{"compound": "cyclo[CH(CH2CH3)CH2CH2CH2CH2]* -> cyclo[C(CH2CH3)CH2CH2CH2CH2]* + H* on Si-terminated CoSi2(111)", "method": "harmonic transition-state theory on r2SCAN+rVV10//rev-vdW-DF2", "remark": "the same calculation in rev-vdW-DF2 missed its lab check on barriers", "log10(k_1/s⁻¹), forward step, T = 200 °C": 2.0, "log10(k_1/s⁻¹), forward step, T = 300 °C": 3.8, "log10(k_1/s⁻¹), forward step, T = 400 °C": 5.1, "log10 of the reverse reaction rate per site in s⁻¹ at unit coverages and 300 °C": 3.0, "log10 of the reaction probability per gas-surface collision at 300 °C": -8.5}
{"compound": "*Mo(HF)NF2 → *MoNF2 + *HF on β-Mo2N(001) (Mo/N-terminated)", "method": "harmonic transition-state theory on RPBE//rev-vdW-DF2", "log10(k_1/s⁻¹), forward step, T = 200 °C": 10.8, "log10(k_1/s⁻¹), forward step, T = 300 °C": 11.2, "log10(k_1/s⁻¹), forward step, T = 400 °C": 11.5}
{"compound": "the reaction cyclo[C(CHCH)CH(O)CHCHCHCH]* → cyclo[C(CHC)CH(O)CHCHCHCH]* + H* on Ru(10-11)", "method": "harmonic transition-state theory on optB88-vdW//rev-vdW-DF2", "remark": "the same calculation in rev-vdW-DF2 missed its lab check on barriers", "log10(k_1/s⁻¹), forward step, T = 200 °C": 9.0, "log10(k_1/s⁻¹), forward step, T = 300 °C": 9.8, "log10(k_1/s⁻¹), forward step, T = 400 °C": 10.4, "log10 of the reverse reaction rate per site in s⁻¹ at unit coverages and 300 °C": 6.0}
{"compound": "CCOH(a) → CCO(a) + H(a) on the Cu(111) facet", "method": "harmonic transition-state theory on r2SCAN+rVV10//rev-vdW-DF2", "remark": "the same calculation in rev-vdW-DF2 missed its lab check on barriers", "log10(k_1/s⁻¹), forward step, T = 200 °C": 8.1, "log10(k_1/s⁻¹), forward step, T = 300 °C": 8.9, "log10(k_1/s⁻¹), forward step, T = 400 °C": 9.6, "log10 of the reverse reaction rate per site in s⁻¹ at unit coverages and 300 °C": -1.7}
{"compound": "SiCl2I2(ads) → SiClI2(ads) + Cl(ads) on Ni-terminated δ-Ni2Si(100) (axes b < a < c)", "method": "harmonic transition-state theory on rev-vdW-DF2", "remark": "this method missed its lab check on barriers; the saddle is mainly another motion than the bond's breaking", "log10(k_1/s⁻¹), forward step, T = 200 °C": 9.9, "log10(k_1/s⁻¹), forward step, T = 300 °C": 10.4, "log10(k_1/s⁻¹), forward step, T = 400 °C": 10.8, "log10 of the reaction probability per gas-surface collision at 300 °C": 0.0}
{"compound": "the reaction H2* → 2 H* on Ir(111) precovered with 1.2 (MeCp) per nm²", "system": "1.61 nm² cell", "method": "harmonic transition-state theory on r2SCAN+rVV10//rev-vdW-DF2", "remark": "the same calculation in rev-vdW-DF2 missed its lab check on clean surfaces' barriers; a stray imaginary mode, so a lower structure may lie near; the saddle is mainly another motion than the bond's breaking", "log10(k_1/s⁻¹), forward step, T = 200 °C": 11.7, "log10(k_1/s⁻¹), forward step, T = 300 °C": 11.9, "log10(k_1/s⁻¹), forward step, T = 400 °C": 11.9, "log10 of the reverse reaction rate per site in s⁻¹ at unit coverages and 300 °C": 5.8, "common logarithm of the reaction probability per surface collision from the gas phase at 300 °C, layer blocking not included": -0.4}
{"compound": "surface reaction SiHN(C(CH3)(NCH3))(CH3)(ads) → SiN(C(CH3)(NCH3))(CH3)(ads) + H(ads) on Co(0001)", "method": "harmonic transition-state theory on rev-vdW-DF2", "remark": "this method missed its lab check on barriers", "log10(k_1/s⁻¹), forward step, T = 200 °C": 10.1, "log10(k_1/s⁻¹), forward step, T = 300 °C": 10.6, "log10(k_1/s⁻¹), forward step, T = 400 °C": 10.9, "log10 of the reverse reaction rate per site in s⁻¹ at unit coverages and 300 °C": 8.4}
{"compound": "reaction W(Cp)* + O* → W(cyclo[CCHCHCHCH])* + OH* on W(110)", "method": "harmonic transition-state theory on rev-vdW-DF2", "remark": "this method missed its lab check on barriers", "log10 k_fwd (s⁻¹ per site, unit coverages) at 200 °C": -1.2, "log10 k_fwd (s⁻¹ per site, unit coverages) at 300 °C": 1.2, "log10 k_fwd (s⁻¹ per site, unit coverages) at 400 °C": 2.8, "log10 of the reverse reaction rate per site in s⁻¹ at unit coverages and 300 °C": 8.9}
{"compound": "surface decomposition of CHC* to C2* + H* on the Si termination of NiSi2(111)", "method": "harmonic transition-state theory on RPBE//rev-vdW-DF2", "log10(k_1/s⁻¹), forward step, T = 200 °C": -0.1, "log10(k_1/s⁻¹), forward step, T = 300 °C": 2.2, "log10(k_1/s⁻¹), forward step, T = 400 °C": 3.9, "log10 of the reverse reaction rate per site in s⁻¹ at unit coverages and 300 °C": 6.1}
{"compound": "the reaction SiBrI* → SiI* + Br* on Si-terminated TaSi2(10-12)", "method": "harmonic transition-state theory on r2SCAN+rVV10//rev-vdW-DF2", "remark": "the same calculation in rev-vdW-DF2 missed its lab check on barriers", "log10(k_1/s⁻¹), forward step, T = 200 °C": 10.2, "log10(k_1/s⁻¹), forward step, T = 300 °C": 10.6, "log10(k_1/s⁻¹), forward step, T = 400 °C": 10.9, "log10 of the reverse reaction rate per site in s⁻¹ at unit coverages and 300 °C": 2.8}
{"compound": "the reaction SiHF3* → SiHF2* + F* on Si-terminated hexagonal MoSi2(10-11)", "method": "harmonic transition-state theory on r2SCAN+rVV10//rev-vdW-DF2", "remark": "the same calculation in rev-vdW-DF2 missed its lab check on barriers", "log10(k_1/s⁻¹), forward step, T = 200 °C": 1.5, "log10(k_1/s⁻¹), forward step, T = 300 °C": 3.2, "log10(k_1/s⁻¹), forward step, T = 400 °C": 4.5, "log10 of the reaction probability per gas-surface collision at 300 °C": -9.8}
{"compound": "surface reaction Al(CH3CH(CH2)CH3)Br2(ads) → Al(CH3CH(CH2)CH3)Br(ads) + Br(ads) on Al-terminated γ-TiAl(110)", "method": "harmonic transition-state theory on RPBE//rev-vdW-DF2", "log10(k_1/s⁻¹), forward step, T = 200 °C": 11.6, "log10(k_1/s⁻¹), forward step, T = 300 °C": 11.8, "log10(k_1/s⁻¹), forward step, T = 400 °C": 11.9, "log10 of the reverse reaction rate per site in s⁻¹ at unit coverages and 300 °C": 11.4, "log10 of the reaction probability per gas-surface collision at 300 °C": -0.1}
{"compound": "reaction step from Zn(C2H5)2* and MoF6* to Zn(C2H5)2F* and MoF5* on the Mo(110) facet", "method": "harmonic transition-state theory on r2SCAN+rVV10//rev-vdW-DF2", "remark": "the same calculation in rev-vdW-DF2 missed its lab check on barriers; an adsorbed state has a lower form, perhaps behind a barrier; the path may rise further; only an estimate, as no saddle converged; further bonds break past the saddle", "log10 k_fwd (s⁻¹ per site, unit coverages) at 200 °C": 12.2, "log10 k_fwd (s⁻¹ per site, unit coverages) at 300 °C": 12.2, "log10 k_fwd (s⁻¹ per site, unit coverages) at 400 °C": 12.2}
{"compound": "CH3CH2I(a) → C2H5(a) + I(a) on the Rh(111) facet", "method": "harmonic transition-state theory on r2SCAN+rVV10//rev-vdW-DF2", "remark": "the same calculation in rev-vdW-DF2 missed its lab check on barriers; the slab's lower magnetic state isn't used", "log10(k_1/s⁻¹), forward step, T = 200 °C": 9.6, "log10(k_1/s⁻¹), forward step, T = 300 °C": 10.2, "log10(k_1/s⁻¹), forward step, T = 400 °C": 10.7, "log10 of the reverse reaction rate per site in s⁻¹ at unit coverages and 300 °C": -2.3, "log10 of the reaction probability per gas-surface collision at 300 °C": 0.0}
{"compound": "CHNH2(a) → CNH2(a) + H(a) on RhAl(110)-Al/Rh", "method": "harmonic transition-state theory on rev-vdW-DF2", "remark": "this method missed its lab check on barriers", "log10(k_1/s⁻¹), forward step, T = 200 °C": 7.2, "log10(k_1/s⁻¹), forward step, T = 300 °C": 8.2, "log10(k_1/s⁻¹), forward step, T = 400 °C": 8.9, "log10 of the reverse reaction rate per site in s⁻¹ at unit coverages and 300 °C": 5.1}
{"compound": "surface decomposition of AlHCl2* to AlHCl* + Cl* on the Al termination of RuAl(100)", "method": "harmonic transition-state theory on r2SCAN+rVV10//rev-vdW-DF2", "remark": "the same calculation in rev-vdW-DF2 missed its lab check on barriers", "log10(k_1/s⁻¹), forward step, T = 200 °C": 3.2, "log10(k_1/s⁻¹), forward step, T = 300 °C": 4.9, "log10(k_1/s⁻¹), forward step, T = 400 °C": 6.1, "log10 of the reverse reaction rate per site in s⁻¹ at unit coverages and 300 °C": 10.1, "log10 of the reaction probability per gas-surface collision at 300 °C": 0.0}